Calculated properties

Formula  Symmetry  Case  Theory  Result
LuSF  I4/m  -  r²SCAN  enthalpy of formation -3.13 eV per atom
beta-GaLiO₂(010) surface  -  -  band alignment in G0W0 (on r²SCAN's bands)  IP (G0W0) 8.85 eV; EA (G0W0, most stable surface) 2.63 eV
Ag₃BrS  R32  -  r²SCAN  theoretical minimum direct band gap 1.37 eV
Cs3Cu3Nb2Te8  C2/c  -  r²SCAN+rVV10  density 5.42 g/cc; formation energy with respect to competing phases 3 meV per atom; cohesive energy of the solid 3.72 eV per atom
Ga₂O₅Si  P1̄  -  PBEsol  magnetic moment 0.00 μB per atom
S₃SiSn  C2/c  -  r²SCAN+rVV10  density 3.46 g/cc; cohesive energy of the solid 4.05 eV per atom
ThAs2  P4/nmm  (110) surface  r²SCAN  specific surface energy 0.80 J/m^2
AlGe₃NaO₈  P1  -  r²SCAN  magnetic moment 0.00 μB per atom
KS₂Tm  R3̄m  -  a learned potential, on slabs that it relaxed and DFT didn't  mean surface energy γ of the equilibrium morphology (slabs relaxed by ML force field, not by DFT) 0.54 J/m^2; surface area share of the dominant form in the equilibrium morphology (slabs relaxed by ML potential, not DFT) 85 %; flatness of the equilibrium crystal shape from slabs relaxed with a machine-learning potential rather than DFT 1; equilibrium morphology elongation (slabs optimised with an ML potential, not with DFT) 1; Wulff particle sphericity Ψ (surface slabs relaxed by a machine-learning force field, not DFT) 0.84
IrSnZn  F4̄3m  -  r²SCAN  magnetic moment 0.00 μB per atom
NO₄PSr₃  Fmm2  compare: mixture  PBE  Eg (PBE) 3.77 eV
C₂MoTa  R3̄m  -  r²SCAN+rVV10  theoretical E_gap 0.00 eV
GaGeO₅Y  C2/c  -  HSE06  theoretical minimum direct band gap 5.03 eV
B₂BaRu₂(001) surface  I4/mmm  same orientation, cut at a different position  r²SCAN  specific surface energy 1.21 J/m^2
KLi₅O₃  P2/m  -  the learned potential PET-MAD, at its own relaxed structure and not DFT's  mean atomic volume of the MLFF-optimized structure 10.04 Å3/atom; E_f (MLIP energies, MLIP-relaxed geometries) -1.791 eV per atom; ML-potential decomposition energy (negative if stable, all structures relaxed with the same potential) 71 meV per atom
B2 ClTl  -  S-on-Cl substitution (SCl)  the study of a defect in HSE06 (on r²SCAN+rVV10's structures)  EC − ED (HSE06) 1.91 eV; defect acceptor charge transition level (CTL) relative to EV from the HSE06 hybrid functional 0.83 eV